At the r2SCAN+rVV10 level, a (110)-oriented surface of Al₄Ni₃Pt [P4/mmm, no. 123] (8.2 Å thick layer) shows a work function Φ of 4.85 eV.